Computed values

Calculations on ordered Si0.5Sn0.5 (Fm-3m, #225) with GFN1-xTB (tight binding) yield an energy relative to the P-3m1 structure of -88.53 meV/atom.